Simulation summary

At the DFT-LDA level, SnMgSe2 in P63mc shows a cell volume per atom of 27 A^3/atom.
According to HSE06 hybrid DFT, RbLi2As in Fm-3m, No. 225 has a computed band gap of 2.1 eV.